First-principles data

We ran r2SCAN on Sc$_{2}$VRu$_{3}$ (No. 65) and found that its field gradient Vzz (V) is 0.44 ×10²¹ V/m², its field gradient's asymmetry (V) is 0.97, its quadrupole coupling size (V) is 0.552 MHz and its highest NQR line (V) is 0.106 MHz.
We ran r2SCAN on TiMnCo2Pt2Al2 (P-4m2) and found that its field gradient Vzz (Ti) is -0.20 ×10²¹ V/m², its field gradient's asymmetry (Ti) is 0.00, its quadrupole coupling size (Ti) is 1.21 MHz, its highest NQR line (Ti) is 0.259 MHz, its field gradient Vzz (Mn) is 0.32 ×10²¹ V/m² and its field gradient's asymmetry (Mn) is 0.00.
We ran r2SCAN+U on Ba$_{5}$Co$_{5}$O$_{13}$Cl (No. 12) and found that its field gradient Vzz (Cl) is -0.51 ×10²¹ V/m², its field gradient's asymmetry (Cl) is 0.50, its quadrupole coupling size (Cl) is 1.00 MHz and its highest NQR line (Cl) is 0.523 MHz.
When Ni$_{2}$RhSb$_{6}$ (No. 162) is calculated with r2SCAN, the field gradient Vzz (Ni) is 1.01 ×10²¹ V/m², the field gradient's asymmetry (Ni) is 0.00, the quadrupole coupling size (Ni) is 3.94 MHz, the highest NQR line (Ni) is 1.97 MHz, the field gradient Vzz (Rh) is -3.60 ×10²¹ V/m² and the field gradient's asymmetry (Rh) is 0.00.
When AgAlMo2O8 (#15) is calculated with r2SCAN, the field gradient Vzz (Ag) is 4.81 ×10²¹ V/m², the field gradient's asymmetry (Ag) is 0.56, the field gradient Vzz (Al) is 0.51 ×10²¹ V/m², the field gradient's asymmetry (Al) is 0.74, the quadrupole coupling size (Al) is 1.80 MHz and the highest NQR line (Al) is 0.498 MHz.
We ran r2SCAN on BaCu$_{2}$Zn$_{2}$ (No. 15) and found that its field gradient Vzz (Ba) is -6.23 ×10²¹ V/m², its field gradient's asymmetry (Ba) is 0.50, its quadrupole coupling size (Ba) is 35.6 MHz, its highest NQR line (Ba) is 18.5 MHz, its field gradient Vzz (Cu) is 5.16 ×10²¹ V/m² and its field gradient's asymmetry (Cu) is 0.66.
We ran r2SCAN on BaRuZnP (No. 129) and found that its field gradient Vzz (P) is -1.73 ×10²¹ V/m² and its field gradient's asymmetry (P) is 0.00.
When MgPtGe2 (Cmcm) is calculated with r2SCAN, the field gradient Vzz (Mg) is 2.32 ×10²¹ V/m², the field gradient's asymmetry (Mg) is 0.98, the quadrupole coupling size (Mg) is 11.1 MHz, the highest NQR line (Mg) is 2.96 MHz, the field gradient Vzz (Ge) is 4.99 ×10²¹ V/m² and the field gradient's asymmetry (Ge) is 0.12.